We ran DFT-r2SCAN on Ti₂NbIn in P4/mmm, #123 and found that its volume is 18.3 Å³/atom.

We ran DFT-PBEsol on BaSb₃Te₄ in Pm-3m, #221 and found that its E_form is -0.34 eV atom⁻¹.